With r2SCAN+U, we obtain for Y5Mo2O12 (space group Pmn21, No. 31) (temperature: 300 K) a frequency at 50% cumulative lattice thermal conductivity of 58 1/cm and a frequency at 90% cumulative lattice thermal conductivity of 150 1/cm. With r²SCAN, we obtain for EuSnTeO6 (space group P312, No. 149) (temperature: 600 K) an a-axis lattice thermal conductivity of a single 100 nm grain of 2.7 W m⁻¹ K⁻¹, a single-grain lattice thermal conductivity κ_l (b axis, 100 nm grain) of 2.7 W m⁻¹ K⁻¹ and a lattice thermal conductivity along the c axis within a single 100 nm grain of 1.5 W m⁻¹ K⁻¹.